First-principles data

Calculations on an inhibitor layer of ethanethiol (bound by EtSH → C2H5S* + ½ H2) on bare TiN(100) (1.78 nm² cell) with r2SCAN+rVV10 (remark: this method missed its lab check on layers' densities and losses) yield a ΔE per molecule added, θ = 3.9 → 4.5 nm⁻² of -1.24 eV and a ΔE per molecule added, θ = 4.5 → 5 nm⁻² of -1.13 eV.